When an atomically thin sheet of GeS (on the lattice of GeSe) is calculated with DFT-LDA (remark: doubtful), the direction-averaged hole mass mh (harmonic mean) is 0.326 m_0.
When CdGeO2 (#129) (on the lattice of CdSnO2) is calculated with r2SCAN+rVV10 (remark: doubtful), the direction-averaged hole mass mh (harmonic mean) is 1.869 m_0.
When Ca4IBr7 (#8) is calculated with DFT (PBEsol), the direction-averaged hole mass mh (harmonic mean) is 1.491 m_0.
When a sheet of InGaS2 is calculated with DFT (PBE) (remark: doubtful), the direction-averaged hole mass mh (harmonic mean) is 3.989 m_0.
When the cesium platinum nickel hydride Cs4PtNiH4 (#123) is calculated with DFT (PBE) (remark: doubtful), the direction-averaged hole mass mh (harmonic mean) is 3.377 m_0.
When the strontium titanium tin oxide SrTi2SnO6 (#155) is calculated with r2SCAN meta-GGA, the direction-averaged hole mass mh (harmonic mean) is 0.954 m_0.
When the rubidium gold selenide RbAu3Se2 (#164) (+3.6% biaxial strain in the (0001) plane) is calculated with DFT (PBE), the direction-averaged hole mass mh (harmonic mean) is 0.452 m_0.
We ran DFT-LDA on Zr3Si5C8 (P3m1) (+2% uniaxial strain along [0001], other dimensions held) and found that its direction-averaged hole mass mh (harmonic mean) is 0.350 m_0.